Computed values

one Ag atom on free-standing graphene with a divacancy rebuilt as three pentagons and three heptagons (where it lands, in a periodic sheet of 70 atoms) was studied in r²SCAN+rVV10, where its E_vac − E_F on the atom's side equals 4.17 eV. Within transition-state theory on ωB97M-V//r²SCAN+rVV10, the etch step (*Si)SiF3 + HF(g) + H2O(g) → *SiH + H2O(g) + SiF4(g) (HF breaking the last Si-Si back bond, with H2O as the proton's relay; once the site has reacted with 2 HF) on (100)-(2×1) Si0.5Ge0.5 with one H on each dimer atom (at a site where one Si atom starts bonded to F at 1.58, F at 1.59, F at 1.59, Si at 2.33 Å, 1.22 nm² cell) (remark: r2SCAN+rVV10 missed its lab check on barriers; one random arrangement of the alloy) is found to have a log10 k_ads→TS (s⁻¹) at 25 °C, adsorbed state as reactant of -13.3, a log10 k_ads→TS (s⁻¹) at 250 °C, adsorbed state as reactant of -3.4 and a log10 k_ads→TS (s⁻¹) at 600 °C, adsorbed state as reactant of 1.8. Within LDA, wurtzite-type ZnO with magnesium on 50% of the cation sites, segregated to every second (0001) plane (stress-free, Zn24Mg24O48 cell) (remark: the same calculation in r2SCAN+rVV10 missed its lab check) is found to have an ε_∞ perpendicular to c of 3.78 and a high-frequency dielectric constant parallel to the c axis of 3.74. Within RPBE//r²SCAN+rVV10, the reaction 1/2 H2(g) → H(surface) on rearranged form of bare C54-TiSi2(001), after adsorbing 7.7 H per nm² (1.57 nm² cell) (remark: not checked against measurements; a rebuilt layer, which a real surface needn't reach) is found to have a mean differential reaction energy over the range from zero to this coverage of -0.03 eV and an average reaction energy from 5.1 per nm² to this coverage of -0.04 eV. Within HSE06 on r²SCAN geometries, an O atom (bonded to 2 In and 2 Zn; 3.71 Å from the defect) at interstitial H (charge -1; as a hydroxyl; nearest metals Zn at 2.7 Å, In at 2.8 Å, Ga at 2.8 Å, In at 3.0 Å and Zn at 3.1 Å) in amorphous InGaZnO4 with a low mass density of 5.24 g cm⁻³ (remark: such values missed their lab check; a learned potential made the glass; metals trap two of the electrons, and in HSE06 such forms are almost never as stable as charge +1; includes a lasting rearrangement of the glass) is found to have a ¹⁷O quadrupole coupling constant (C_Q) of 2.35 MHz. the gas-phase dissociation YCl2(OiPr) → YCl(OiPr) + Cl was studied in B2GP-PLYP-D3(BJ)//ωB97X-D3(BJ) (remark: not checked against measurements), where its energy required to break the bond at T = 0 K equals 5.24 eV. Within scalar-relativistic PBE0, a neutral H atom interacting with a neutral Mg atom in vacuum (lowest electronic state found, classical scattering by the repulsive part of the potential, by centre-of-mass energy) (remark: not checked against measurements) is found to have an elastic momentum-transfer cross section Q_m at 100 eV of 0.562 Å², an elastic momentum-transfer cross section Q_m at 300 eV of 0.204 Å² and an elastic momentum-transfer cross section Q_m at 1000 eV of 0.0578 Å². Within r²SCAN + T-matrix and Boltzmann transport, a substitutional Sb impurity at the Si site (Sb_Si) in zinc-blende silicon carbide (charge +1, no free-carrier scattering, 1e20 defects/cm³, 300 K, relaxation-time approximation) (remark: this method missed its lab check on dopants that give free carriers; the defect's scattering is probably a little low; may not be converged in the phonon mesh) is found to have a 50% accumulation frequency of the lattice thermal conductivity of 2.6 THz and a phonon MFP Λ at κ_cum/κ_L = 50% of 860 nm. A N–N defect pair (N_i–N_i) in hexagonal gallium nitride (charge +1, spin 1/2, about C1 symmetry, nucleus: Ga with 4 N at 1.91 to 1.95 Å, 2.73 Å from the atom with the most spin) was studied in HSE (remark: the isotropic part lacks core polarization), where its smallest-magnitude principal value of the ⁶⁹Ga hyperfine tensor equals 65.8 MHz, its gallium-69 hyperfine parameter along the principal axis of second-strongest coupling equals 66.1 MHz and its largest-magnitude principal value of the ⁶⁹Ga hyperfine tensor equals 85.8 MHz. an amorphous ZrO2/amorphous SiO2 heterostructure (interface 2) was studied in r²SCAN (remark: one small model of the interface; the same calculation in HSE06 missed its lab check), where its valence band maximum of amorphous ZrO2 relative to that of amorphous SiO2 equals 0.37 eV and its ΔE_C = E_C(a-SiO2) − E_C(a-ZrO2) equals 2.00 eV. A Ga atom (with a share of the trapped electrons; neighbours O at 1.81, 1.84, 1.85 and 1.85 Å; nearest metal Ga at 2.80 Å; 2.34 Å from the defect) at an O vacancy (charge 0; the missing O was bonded to 2 Ga and 2 Zn; nearest metals Zn at 1.6 Å, Ga at 1.6 Å, Zn at 2.2 Å, Ga at 2.3 Å and Ga at 3.2 Å) in a-Ga-Zn-O (cation ratio Ga:Zn = 5:1) was studied in r²SCAN ΔSCF (remark: not checked against measurements; a learned potential made the glass), where its Ga 2p core-level binding energy shift relative to the Ga average in the defect-free film equals 0.30 eV. A Zn atom (bonded to 4 O; to 5 O without the defect; 3.86 Å from the defect) at an O vacancy holding two H (charge +2; as one H on metal and a hydroxyl; the missing O was bonded to 2 In and 2 Zn; nearest metals In at 2.0 Å, Zn at 2.5 Å, In at 2.8 Å, Zn at 3.1 Å and Zn at 3.5 Å) in amorphous InGaZnO_x (In/Ga/Zn molar ratio 1/1/2) was studied in HSE06 on r²SCAN geometries (remark: such values missed their lab check; a learned potential made the glass; the sign means little, as η is near 1), where its ⁶⁷Zn quadrupolar coupling constant C_Q equals 14.8 MHz. the third transition state in the aqueous cleavage of the Si-Ge bond of Si(OSiH3)3-GeH3 (a cluster model of SiGe under its native oxide) by OH⁻ (3 further explicit waters, etchant at 1 mol/L, associative path; at this point: H transfer) was studied in ωB97M-V/SMD//B3LYP-D4, where its IAO charge on the central Si atom equals 1.91 e and its IAO charge q(Ge) of the leaving atom equals -0.12 e. RhAl (Pm-3m) was studied in RPBE on rescaled r²SCAN geometries (remark: not checked against measurements), where its bulk Sharvin conductance per unit area in the [1-10] direction at room temperature equals 0.420 ×10¹⁵ S/m². Within RPBE on r²SCAN geometries, copper in place of an tantalum atom in amorphous Ta4N5 (mean over sites) (remark: not checked against measurements; a learned potential made the glass; some hops differ from the host atom's; only 1 site gave a value; sites were chosen for an easy hop of the host's atom) is found to have a vacancy-hop activation energy relative to Ta self-diffusion (migration barrier difference minus binding energy) of -0.11 eV. Within RPBE//rev-vdW-DF2, atomic O on Ru(10-11) (remark: the same calculation in rev-vdW-DF2 missed its lab check) is found to have a formation energy w.r.t. H2O(g) + H2(g) of -0.33 eV.